Simulation summary

[optB86b-vdW] MnFe5 in P-3m1: density of states within about 0.4 eV of the Fermi level = 1.145 states/eV per atom, spin polarisation near the Fermi level = 42.98 %, largest spin moment on one atom = 2.113 μB
[PBE] Mo5Ge3 in I4/mcm, no. 140, In-on-Ge substitution (next to 2 Ge and 8 Mo), 8.33% In doping: density of states within about 0.4 eV of the Fermi level = 0.653 states/eV per atom
[PBE] Zr2CrB2 in P4/mbm, no. 127, vanadium-on-Zr substitution, 1/12 substitution (remark: not the ground state): density of states within about 0.4 eV of the Fermi level = 0.662 states/eV per atom, spin polarisation near the Fermi level = -26.75 %, largest spin moment on one atom = 0.737 μB
[PBEsol] PtTe in R-3m, neutral Te interstitial, 28-atom cell: density of states within about 0.4 eV of the Fermi level = 0.436 states/eV per atom
[PBE] NbMo3Co8 in P-4m2, no. 115: density of states within about 0.4 eV of the Fermi level = 1.607 states/eV per atom, spin polarisation near the Fermi level = -15.77 %, largest spin moment on one atom = 0.723 μB, energy of mixing from NbCo2 and MoCo2 in the Fd-3m structure = 1.134 meV/atom
[PBEsol] WAl5 in P6_322, no. 182, neutral W vacancy, 36-atom host supercell: density of states within about 0.4 eV of the Fermi level = 0.269 states/eV per atom
[LDA] InGaBi2 in R3m, no. 160, Se-on-Bi substitution (next to 3 Ga and 1 In), 12.5% Se doping: density of states within about 0.4 eV of the Fermi level = 0.217 states/eV per atom
[PBE] hR6-CaSi2, Cd-on-Ca substitution, 1/8 substitution: density of states within about 0.4 eV of the Fermi level = 0.207 states/eV per atom